First-principles data

* Hf2S3Se in Pm, neutral Hf interstitial, 24-atom cell: DFT-LDA theoretical largest gap near EF 0.560 eV, theoretical HOMO-LUMO energy gap ΔEHL 0.000 eV
* InAlAsSb in Pmn2_1, (1 1 0) face, 15.0 Å thin film: SCAN+rVV10 ionisation energy 5.10 eV
* MAX-phase Ti2GaC, substitutional Ru on the Ti site, 1 in every 16 substituted: PBEsol+DMFT highest long-lived on-site d-electron moment in the paramagnetic (PM) phase 0.136 μ_B, largest instantaneous d-shell moment m_inst 1.554 μ_B
* CaYAgAl in F-43m, neutral Y vacancy, 32-atom cell: DFT (PBEsol) electronic density of states near the Fermi level (within about 0.4 eV) 0.635 states/eV per atom
* Ti2InN in R3m, (11-20) face, 4.6 Å thin film: r2SCAN meta-GGA specific surface energy 1.85 J/m2
* Pd4P in I4_1/a, (1 1 0) face, 3.6 Å thin film: r2SCAN+rVV10 theoretical band gap Eg 0.00 eV
* Al4TeSe2S in P3m1, substitutional I on the S site, 1 in every 4 substituted: rev-vdW-DF2 (remark: doubtful) total magnetization of the cell 0.125 μ_B, largest local spin magnetic moment μ_spin 0.005 μ_B
* Mn5FeCo4 in P4/mmm: PET-OMat-S (machine-learned potential) elastic tensor component C44 119.0 GPa, νH 0.259, longitudinal sound velocity vl (polycrystalline) 6.000 km s⁻¹, speed of sound (shear waves, polycrystal) 3.421 km s⁻¹, θD^el 502.4 K
* NbF4 in I4/mmm, sheet, 2 layers: optPBE-vdW cleavage energy 0.45 J/m2
* Pt6Ni5Al in C2/m, (1 0 0) face, 6.5 Å thin film: HSE12 net magnetization 0.69 μ_B/atom
* InAlSe2 in C2/c, (0 0 1) face, 12.3 Å thin film: DFT (PBEsol) CBM depth below vacuum 4.07 eV
* SrPdGa4 in Cmcm: PET-OMat-S (machine-learned potential) θD^el 244.9 K